Computed values

## Zn4O3S (I-42m), at 12 GPa
r²SCAN results
cell volume per atom: 12.4 A^3/atom

## In3IrAu2 (P4/mmm)
GGA-PBEsol results
cell volume per atom: 18.5 A^3/atom

## ZrRhSb (F-43m)
r²SCAN results
cell volume per atom: 20.8 A^3/atom

## CdHgSe2 (R3m)
GAM results
cell volume per atom: 32.2 A^3/atom